HSE06//r²SCAN+rVV10 run on initially bare Si(100), with buckled dimers (p(2×2)), after adsorbing 0.8 S per nm², removal of one surface atom as Si(g), 1.18 nm² cell (remark: not checked against measurements; an upper bound) finished: ΔE_rem (minimum over sites found, any ligands supplied by the surface) = 4.69 eV
rev-vdW-DF2//r²SCAN+rVV10 run on H-passivated Ge(110) slab, one H per top Ge atom, with 2.2 HCl per square nanometre adsorbed on it, removal of one surface atom as GeH3(g), 1.36 nm² supercell (remark: not checked against measurements; a rebuilt layer, which a real surface needn't reach; an upper bound) finished: ΔE_rem (minimum over sites found, any ligands supplied by the surface) = 2.88 eV
RPBE//r²SCAN+rVV10 run on 4H-SiC(0001) surface with every top-layer Si capped by one H, after 6.1 H per nm² are exchanged for I, removal of one surface atom as CI4(g), 0.98 nm² supercell (remark: not checked against measurements; an upper bound; on the hexagonally stacked one of this polytype's two terraces) finished: ΔE_rem (minimum over sites found, any ligands supplied by the surface) = 8.99 eV
r²SCAN+rVV10 run on Nb(110) slab, initially bare, with N surface coverage of 3.3 atoms per square nanometre, removal of one surface atom as Nb(g), 0.92 nm² supercell (remark: not checked against measurements; an upper bound) finished: ΔE_rem (minimum over sites found, any ligands supplied by the surface) = 8.15 eV
HSE06//r²SCAN+rVV10 run on initially bare monoclinic WO3 (001) surface at a HCl coverage of 1.8 nm⁻², removal of one surface atom as WO2Cl2(g), 1.08 nm² supercell (remark: not checked against measurements; an upper bound) finished: ΔE_rem (minimum over sites found, any ligands supplied by the surface) = 2.85 eV
HSE06//r²SCAN+rVV10 run on GaN(10-10), with one OH on each top Ga and one H on each top N, after adsorbing 2.0 HF per nm², removal of one surface atom as NH3(g), 0.99 nm² cell (remark: not checked against measurements; a rebuilt layer, which a real surface needn't reach; an upper bound) finished: ΔE_rem (minimum over sites found, any ligands supplied by the surface) = 0.52 eV
RPBE//r²SCAN+rVV10 run on initially adsorbate-free p(2×2) buckled-dimer Si0.5Ge0.5(100), bearing 19.6 adsorbed O atoms per nm², removal of one surface atom as SiO(g), 1.23 nm² supercell (remark: not checked against measurements; a rebuilt layer, which a real surface needn't reach; an upper bound; one random arrangement of the alloy) finished: ΔE_rem (minimum over sites found, any ligands supplied by the surface) = 3.69 eV
RPBE//r²SCAN+rVV10 run on Ru(10-10) slab, initially bare, with F surface coverage of 6.5 atoms per square nanometre, removal of one surface atom as RuF5(g), 0.92 nm² supercell (remark: not checked against measurements; an upper bound; its electronic state is in doubt; r2SCAN+rVV10's magnetism here may be an artefact) finished: ΔE_rem (minimum over sites found, any ligands supplied by the surface) = 6.08 eV